Calculated properties

## LaNi2In (P63/mmc, #194), Sr incorporated on the La sublattice (SrLa), 1 in every 8 substituted
BEEF-vdW results
remark: doubtful: it includes the strain energy of another functional's geometry
substitutional energy: 0.84 eV

## Rh3CuZn2, (010) film, about 13 Å thick ({110} on the underlying cubic axes), with Au for the outermost Cu
PBEsol results
work function φ: 5.22 eV

## Ba2LaTaO6 (R-3), Au substituting for Ta, 1 in 4
PBEsol results
substitutional energy: 10.23 eV

## TaSi2 (P3212), Ir substituting for Ta, 1 in 9
r²SCAN results
a-axis lattice constant: 4.737 angstrom
c lattice constant: 6.577 angstrom
mean dopant-site bond length (CN = 10): 2.694 angstrom
relative change in volume per atom: -1.213 %

## GaBPSb (P3m1), neutral Ga interstitial, 36-atom cell, from the pure elements
r²SCAN results
formation enthalpy: 3.93 eV

## CuAuAgIn2Sn (Pmm2, #25)
PBEsol results
atomic volume: 21.1 A^3/atom

## TaNb2CrN2 (P4/nmm, #129), (100) facet, film 7.6 angstroms in thickness
r²SCAN results
remark: doubtful
mean NN distance: 2.078 angstrom
vertical distance between the film's topmost and bottommost nuclei: 6.643 angstrom
minimum atomic pair distance r_min: 1.953 angstrom

## tetragonal SrHfO3 (I4/mcm), Ti substituting for Sr, 1 in 8
HSE06 results
remark: doubtful: it includes the strain energy of another functional's geometry
substitutional energy: 3.23 eV

## NbCuAl (I4mm, #107)
LDA results
electronic density of states near the Fermi level (within about 0.4 eV): 0.412 states/eV per atom

## KLi2SbSe4 (I-42m, #121), (100) facet, film 7.0 angstroms in thickness
HSE06 results
theoretical E_g: 2.77 eV

## Ga4Al2P3Sb3 (Pm, #6), neutral missing Sb atom (VSb) (next to 2 Al and 2 Ga), vs. pure elements, 24 atoms/cell
SOGGA results
formation enthalpy: 2.50 eV

## ZnIn2VO6 (P1), N substituting for O (site 3 of 6), 1 in 18
HSE06 results
a-axis lattice constant: 5.223 angstrom
b-axis length: 5.298 angstrom
c lattice constant: 5.634 angstrom
mean dopant-site bond length (CN = 4): 2.143 angstrom
relative change in volume per atom: 0.189 %

## V3Al (P4/mmm, #123), (110) facet, film 10.8 angstroms in thickness
SOGGA results
remark: doubtful: it includes the strain energy of another functional's geometry
surface energy σ: 2.65 J/m2

## Zr6Fe7 (R-3m, #166)
LDA results
remark: doubtful: it includes the strain energy of another functional's geometry
formation enthalpy: -0.19 eV/atom

## IrPtSn4 (P4/mmm, #123)
HSE06 results
theoretical E_g: 0.00 eV

## Ba6HfO8 (Fm-3m), neutral O vacancy (6-fold site), 30-atom cell, from the pure elements
MACE-MPA-0 (machine-learned potential) results
formation enthalpy: 5.65 eV

## Ta3Pd2 (I4/mmm, #139), neutral missing Ta atom (VTa) (next to 5 Pd and 9 Ta), 25 atoms/cell
LDA results
electronic density of states near the Fermi level (within about 0.4 eV): 0.791 states/eV per atom

## AuCu3 (P63/mmc, #194), neutral missing Au atom (VAu), 24 atoms/cell
PBEsol+D3(BJ) results
electronic density of states near the Fermi level (within about 0.4 eV): 0.333 states/eV per atom

## ordered In0.25Ga0.75S (R3m, #160), Zn incorporated on the Ga sublattice (ZnGa) (site 1 of 3), 1 in every 12 substituted
r2SCAN-L results
remark: doubtful: it includes the strain energy of another functional's geometry
substitutional energy: 0.76 eV

## In2SiS2Se (P-1, #2)
r2SCAN+rVV10 results
remark: doubtful
electron effective mass: 0.42 m_0

## PtAg3 (Pm-3m, #221), (311) facet, film 6.0 angstroms in thickness
PET-MAD-S 1.6 (machine-learned potential) results
surface energy σ: 1.33 J/m2

## AlAsO4 (Cmmm)
PBEsol results
frequency of the lowest Γ-point optical mode (negative values denote imaginary frequencies): 165.7 cm^-1

## CaAg2In (P63/mmc, #194)
PBEsol results
formation enthalpy: -0.32 eV/atom

## La3TiPd12 (P4/mmm, #123), neutral missing Pd atom (VPd) (site 1 of 5), vs. pure elements, 32 atoms/cell
r²SCAN results
formation enthalpy: 1.35 eV